Computed values

Within GGA-PBE, LuNa2IO6 (P21/c) is found to have a magnetization M of 0.0 μB/atom.